Simulation summary

crystal, symmetry, theory, result
YFeAl5, P4/mmm, r2SCAN meta-GGA, unscreened Drude plasma energy 2.70 eV; minimum unscreened ħω_p over polarizations 2.64 eV; lowest plasmon energy 15.74 eV; absorptance averaged over the solar spectrum in the opaque limit 43 %; daylight transmission at 10 nm thickness 21 %; spectral width of the hyperbolic regime 0.00 eV
Y2Cu2GeSi, P-6m2, r2SCAN meta-GGA, unscreened Drude plasma energy 2.69 eV; minimum unscreened ħω_p over polarizations 1.79 eV; lowest plasmon energy 14.82 eV; −Re(ε)/Im(ε) at a wavelength of 633 nm 0.52; absorptance averaged over the solar spectrum in the opaque limit 46 %; daylight transmission at 10 nm thickness 41 %